Calculated properties

At the HSE06//r2SCAN+rVV10 level, a single Ge adatom on monolayer WSe2 (remark: the same calculation in r2SCAN+rVV10 missed its lab check on barriers) shows a minimum activation energy for surface diffusion by hopping of 0.373 eV.